DFT results

DFT (r2SCAN) gives Rh2AuAl (P4/mmm) a color coordinate L* of 80, a CIELAB a* of 0.00, a b* value of -2 and a CIELAB chroma C* of 2.

DFT (r2SCAN) gives the Sc-Pt-Al compound Sc₄Pt₂Al (R3̄m) a reflectance at a wavelength of 450 nm of 37 %, a reflectance at a wavelength of 550 nm of 42 %, a reflectance at a wavelength of 633 nm of 47 % and a reflectance at a wavelength of 650 nm of 47 %.

r2SCAN+rVV10 predicts that the potassium lithium yttrium chloride KLi₂YCl₆ (R3) has a m* of holes parallel to the (001) plane of 5.0 m0 and a hole effective mass along the c axis of 20 m0.

DFT (r2SCAN) predicts that the Mo-Rh-Pt compound MoRh₂Pt (Amm2) has a nearest-neighbour Mo–Rh distance of 2.68 Å and a nearest-neighbour Rh–Pt distance of 2.72 Å.

DFT (r2SCAN) gives the hafnium nickel germanide Hf₃Ni₂Ge₃ (Cmcm) a Ge 4p orbital occupancy per atom of 3.1 and a mean energy of the filled germanium 4p states measured from the Fermi level of -3.80 eV.

DFT (r2SCAN) gives the strontium copper germanide Sr₃Cu₂Ge₄ (C2/m) a Cu 3d orbital occupancy per atom of 9.8, a mean energy of the filled copper 3d states measured from the Fermi level of -3.09 eV, a Ge 4s orbital occupancy per atom of 1.5, a mean energy of the filled germanium 4s states measured from the Fermi level of -8.42 eV, a Ge 4p orbital occupancy per atom of 3.5 and a mean energy of the filled germanium 4p states measured from the Fermi level of -2.30 eV.

DFT (r2SCAN) predicts that ordered AgGa₀.₅Al₀.₅ (Pmm2) has a mean Bader basin volume V_Bader of Ag of 18.7 Å^3, a mean Bader basin volume V_Bader of Ga of 16.4 Å^3 and a mean Bader basin volume V_Bader of Al of 12.6 Å^3.

DFT (r2SCAN) predicts that the V-Co-Pt compound VCoPt₂ (P4/mmm) has a reflectance at a wavelength of 450 nm of 66 %, a reflectance at a wavelength of 550 nm of 67 %, a reflectance at a wavelength of 633 nm of 68 % and a reflectance at a wavelength of 650 nm of 67 %.

DFT (r2SCAN) predicts that the cadmium protactinium tantalum oxide CdPaTaO₆ (P3̄1c) has an n-type DOS effective mass of 18 m0, a N_c at 300 K of 1.9e+21 cm⁻³, an energy separation to the next conduction band of 0.00 eV, a hole mass of 2.2 m0, a valence band DOS mass of 4.5 m0 and an effective valence band density of states (300 K) of 2.4e+20 cm⁻³.

DFT (r2SCAN) predicts that the Sr-Ca-Al compound SrCa₂Al₆ (P6/mmm) has an average Sr Bader charge of 1.25 e, an average Ca Bader charge of 1.33 e and an average Al Bader charge of -0.65 e.

DFT (r2SCAN) predicts that the Au-Zn-Al compound Au₄ZnAl (C2/c) has an unscreened intraband plasma energy of 6.22 eV, a lowest principal unscreened plasma frequency of 5.46 eV, a plasmonic figure of merit −ε′/ε″ at 633 nm of 0.86, a percentage of solar radiation absorbed by an opaque slab of 24 %, a luminous transmittance of a 10 nm thick film of 20 % and a hyperbolic bandwidth of 0.00 eV.

r2SCAN+rVV10 gives Cs₂SnAs₂Se₉ (P2₁) a mean Bader basin volume V_Bader of Cs of 37.1 Å^3, a mean Bader basin volume V_Bader of Sn of 17.5 Å^3, a mean Bader basin volume V_Bader of As of 23.8 Å^3 and a mean Bader basin volume V_Bader of Se of 32.7 Å^3.

r2SCAN+U+rVV10 shifted to the HSE06 gap gives the cesium silver iron chloride Cs₂AgFeCl₆ (Fm3̄m) a RI (long-wavelength limit) of 2.04, an ε_∞ of 4.16, a refractive index n (λ = 589 nm) of 2.28, an energy at which direct absorption first reaches 1 per micrometre of 2.59 eV, a calculated excess of the optical onset over the energy gap of 0.42 eV and an energy at which direct absorption first reaches 10 per micrometre of 2.64 eV.

r2SCAN+rVV10 gives the sodium lithium scandium bromide NaLi₂ScBr₆ (C2) an energy offset between the first and second valence bands of 0.00 eV.

DFT (r2SCAN) predicts that the La-Pt-Ga compound La₃Pt₃Ga₈ (C2/m) has a maximum ρλ over the transport axes of 46.4 ×10⁻¹⁶ Ω m².

DFT (r2SCAN) predicts that the La-Ni-Zn compound LaNi₉Zn₂ (P4/mbm) has a size of the Zn NMR quadrupolar coupling C_Q of 3.36 MHz and a maximum zinc nuclear quadrupole resonance (NQR) frequency of 0.951 MHz.

DFT (r2SCAN) predicts that the Ca-Mg-Au compound CaMg₃Au (P2₁/m) has an electric field gradient V_zz at Ca of -1.82 ×10²¹ V/m², an asymmetry parameter of the electric field gradient at Ca of 0.82, a size of the Ca NMR quadrupolar coupling C_Q of 1.80 MHz and a maximum calcium nuclear quadrupole resonance (NQR) frequency of 0.358 MHz.

DFT (r2SCAN) predicts that the Sc-Hf-Co compound ScHfCo₂ (P4/mmm) has an average interband ε₂ between 800 and 2500 nm of 8.8.

DFT (r2SCAN) gives Sr₂La₆Cu₃TiO₁₆ (Cmmm) a magnetic moment per atom of 0.0 μB per atom.

r2SCAN+U predicts that LaPu2F11 (Ibam) has a mean Bader basin volume V_Bader of La of 17.8 Å^3, a mean Bader basin volume V_Bader of Pu of 15.8 Å^3 and a mean Bader basin volume V_Bader of F of 16.0 Å^3.

r2SCAN+rVV10 predicts that K2NaPmBr6 (P21/c) (remark: 4f levels left out) has a calculated direct band gap of 4.86 eV.

r2SCAN+rVV10 gives the indium tin telluride In₂SnTe₄ (P4̄2m) an n-type DOS effective mass of 0.63 m0, a N_c at 300 K of 1.2e+19 cm⁻³, an energy separation to the next conduction band of 0.00 eV, a hole mass of 0.55 m0, a valence band DOS mass of 1.9 m0 and an effective valence band density of states (300 K) of 6.5e+19 cm⁻³.

r2SCAN+rVV10 shifted to the HSE06 gap predicts that the radium hafnium selenide Ra₂HfSe₄ (I4/mmm) has a refractive index at 589 nm (E ⊥ c) of 3.00 and a n_c(589 nm) of 2.89.

r2SCAN+rVV10 predicts that Li₂B₂O₄(OH)₄ (P2₁/c) has a bulk modulus B_0 of 43 GPa.